Within r2SCAN meta-GGA, orthorhombic Y2Ir5B4(111) surface (Fmmm) (outermost layer Ir, subsurface Y and, on the other side, outermost layer Y, subsurface B) is found to have a γ_avg of 2.26 J m-2 and a directionally averaged mean tensile surface stress f of 1.4 N/m.

A Hf_Sr center in tetragonal strontium hafnate was studied in r2SCAN with HSE06 band edges (remark: The perfect crystal gains by a distortion that a defect or a carrier set off in another calculation, so it is probably unstable at 0 K, and these numbers are for the undistorted form), where its number of unpaired electrons in the +2 charge state equals 0.00, its number of unpaired electrons in the +1 charge state equals 1, its number of unpaired electrons in the 0 charge state equals 2, its number of unpaired electrons in the -1 charge state equals 1 and its number of unpaired electrons in the -2 charge state equals 0.00.